First-principles data

stannite-type Cu2CdSiTe4(100) surface, 9.1 Å slab by PET-MAD-S 1.6 (machine-learned potential) (remark: doubtful: the cells may differ in a second way, such as a distortion that only some of them made, so their differences needn't come from the stated change) → surface energy 0.66 J/m²
Sc2S2BrI, neutral vacancy on the Sc sublattice (VSc) (next to 2 I and 4 S) in a sheet, 36-atom host supercell, chemical potentials taken from the elemental phases by r²SCAN+D3(BJ) → formation energy 8.55 eV
Mg5Ga4Al4 (space group P-1, triclinic) by HSEsol → density of states within about 0.4 eV of the Fermi level 0.325 states/eV per atom
FeCo2(001) surface (space group C2/m, monoclinic), 4.0 Å slab by PBEsol+DMFT → largest lasting moment of a d shell in the paramagnet 2.571 μB, largest instantaneous moment of a d shell 2.783 μB
In2Al(001) surface (space group C2/c, monoclinic), 13.3 Å slab by GGA-PBEsol → density of states within about 0.2 eV of the Fermi level 0.457 states/eV per atom
Si6Ge5Sn (space group Pm, monoclinic), B on the Si site (BSi) (site 4 of 6), on 1 of 24 sublattice sites by GGA-PBEsol → calculated gap between filled and empty levels 0.000 eV
Ti2TaNbC4 (space group Pmm2, orthorhombic), N on the C site (NC) (site 4 of 4), on 1 of 16 sublattice sites by r²SCAN → lattice constant a 3.112 Å, lattice constant b 4.401 Å, lattice constant c 6.221 Å, mean distance from the doped site to its 6 nearest neighbours 2.246 Å, change in volume per atom -0.276 %
MgGa2 (space group Fd-3m, cubic), neutral vacancy on the Ga sublattice (VGa), 48-atom simulation cell, Ga-rich chemical potentials by HSE (remark: doubtful: it includes the strain energy of another functional's geometry) → formation energy -0.40 eV
Au3Sn2Bi2 (space group C2/m), (110) surface, 4.0 Å film by HISS → calculated band gap 0.00 eV
L12 NbRh3 by vdW-DF3-opt1 → density of states within about 0.2 eV of the Fermi level 0.574 states/eV per atom, mean Fermi velocity 5.208 10⁵ m/s
V8Pt(101) surface (space group I4/mmm, tetragonal), 5.7 Å slab by MEAM (force field) → surface energy 2.65 J/m²
MgSc2VO6 (space group P1), neutral Ar interstitial, 30-atom cell, from the pure elements by optPBE-vdW (remark: doubtful: it includes the strain energy of another functional's geometry) → formation energy 6.91 eV
Ni3Ge2 (space group R-3m, rhombohedral) by r²SCAN → volume 13.0 Å³ per atom
CaScCu2Ge2(11-20) surface (space group P-3m1, trigonal), 8.4 Å slab by HSE → density of states within about 0.2 eV of the Fermi level 0.340 states/eV per atom
Ag5Cu4 (space group P-3m1), neutral Cu vacancy (next to 3 Ag and 9 Cu), 36-atom cell, Cu-rich by HSE (remark: doubtful: it includes the strain energy of another functional's geometry) → formation energy 0.78 eV
RhPS (space group P2_13, cubic) by PET-OMAD-S+D3(BJ) (machine-learned potential) → volume 14.3 Å³ per atom